{"formula": "LiAc2MnO6", "sg": "#225", "xc": "HSE06", "sizes of the largest moments within atomic spheres (Mn) [μB]": 2.66, "sizes of the largest moments within atomic spheres (O) [μB]": 0.18}
{"formula": "CsMgVCl6", "sg": "#5", "xc": "HSE06", "sizes of the largest moments within atomic spheres (V) [μB]": 1.75}
{"formula": "CsYMnCl6", "sg": "#149", "xc": "HSE06", "sizes of the largest moments within atomic spheres (Mn) [μB]": 4.51}
{"formula": "Mn(BF4)F", "sg": "#15", "xc": "HSE06", "sizes of the largest moments within atomic spheres (Mn) [μB]": 4.14}
{"formula": "PbMn(PO4)2", "sg": "#12", "xc": "HSE06", "sizes of the largest moments within atomic spheres (Mn) [μB]": 2.56}
{"formula": "MgFe2O4", "sg": "Fd-3m", "measured": "ordered moment 3.89 μB (spinel, for Fe, Fe3+ on tetrahedral A site, 14 mol% Mg on A sites, neutron diffraction)", "xc": "HSE06", "sizes of the largest moments within atomic spheres (Fe) [μB]": 4.07, "sizes of the largest moments within atomic spheres (O) [μB]": 0.29}
{"formula": "Sr2PtRhO6", "sg": "#12", "xc": "HSE06", "sizes of the largest moments within atomic spheres (Rh) [μB]": 0.55}
{"formula": "Sr3OsN3", "sg": "P63/m", "xc": "HSE06", "sizes of the largest moments within atomic spheres (Os) [μB]": 0.61, "sizes of the largest moments within atomic spheres (N) [μB]": 0.17}